{"formula": "SiO2/Si0.75Ge0.25(001) strained to Si", "case": "Si dangling bond (backed by two Si and one Ge, a model of the Pb1 centre) near the interface, 1.0 Å into the Si0.75Ge0.25 from interface 1, total charge -1, reaction: Si-H + H in a bond of the channel → bare Si + H2", "xc": "DFT-r2SCAN", "remark": "one path at one site in one model; the bonds that change differ from those named; the reactants have a lower arrangement; the same calculation in HSE06 missed its lab check", "ΔE‡ (forward) [eV]": 1.13}
{"formula": "V_O defect in the interface region of a-SiO2 on a-InGaZnO4", "case": "2.2 Å into the amorphous InGaZnO4 from interface 1, total charge +1, reaction: H in the O vacancy → the vacancy + H on a nearby anion", "xc": "DFT-r2SCAN", "remark": "one path at one site in one model; may include a change elsewhere in the stack; not checked against measurements", "ΔE‡ (forward) [eV]": 1.48}
{"formula": "a Si dangling bond (backed by two Si and one O) near the interface of SiO2 on Si(001) under 1.5% biaxial tension", "case": "0.7 Å into the Si from interface 2, total charge 0, reaction: Si• + H2 → Si-H + H", "xc": "HISS", "remark": "one path at one site in one model; the released atom ends up bonded, not free; the same calculation in HSE06 missed its lab check", "ΔE‡ (forward) [eV]": 0.67}
{"formula": "C dangling bond (backed by three Si) near the interface of nitrided SiO2 on 4H-SiC(11-20)", "case": "0.7 Å into the 4H-SiC from interface 2, total charge 0, reaction: C• + H2 → C-H + H", "xc": "r2SCAN+rVV10", "remark": "one path at one site in one model; the same calculation in HSE06 missed its lab check", "ΔE‡ (forward) [eV]": 0.58, "barrier height for the reverse reaction [eV]": 0.43, "energy change of the reaction (products minus reactants) [eV]": 0.15}
{"formula": "single O vacancy near where Al2O3 meets the As-terminated (001) face of GaAs", "case": "1.8 Å into the amorphous Al2O3 from interface 1, the upper As-terminated (001) face of GaAs against Al2O3, total charge +1, reaction: H in the O vacancy → the vacancy + H on a nearby anion", "xc": "HISS", "remark": "one path at one site in one model; not checked against measurements", "ΔE‡ (forward) [eV]": 2.29, "barrier height for the reverse reaction [eV]": 1.07, "energy change of the reaction (products minus reactants) [eV]": 1.21}
{"formula": "an Al dangling bond (backed by three N) near the interface of Si3N4 on the polar faces of Al0.25Ga0.75N", "case": "0.7 Å into the Al0.25Ga0.75N from interface 1, the metal face, (0001), of Al0.25Ga0.75N against Si3N4, total charge 0, reaction: Al-H + H′2 → Al-H′ + HH′", "xc": "DFT-HSE06", "remark": "one path at one site in one model; more than one step, with one saddle converged; not checked against measurements", "ΔE‡ (forward) [eV]": 0.91, "barrier height for the reverse reaction [eV]": 0.91}
{"formula": "vacant O site near the boundary between HfO2/SiO2 and a Si0.75Ge0.25(001) layer constrained to the in-plane Si lattice constant", "case": "0.7 Å into the amorphous SiO2 from interface 1, the upper (001) face of Si0.75Ge0.25 against SiO2, total charge +1, reaction: among the atoms of Si-H-Si, a step that breaks Si-H and forms Si-Si and O-H", "xc": "HISS", "remark": "one path at one site in one model; a more direct path may be much lower; not checked against measurements", "ΔE‡ (forward) [eV]": 2.51}
{"formula": "Si dangling bond with three Si back-bonds in the near-interface region of Si(001) covered by HfSiO4", "case": "0.6 Å into the Si from interface 1, the upper (001) face of Si against HfSiO4, total charge 0, reaction: Si-H → bare Si + H in a nearby bond", "xc": "RPBE", "remark": "one path at one site in one model; the same calculation in HSE06 missed its lab check", "ΔE‡ (forward) [eV]": 2.28, "barrier height for the reverse reaction [eV]": 0.82, "energy change of the reaction (products minus reactants) [eV]": 1.45}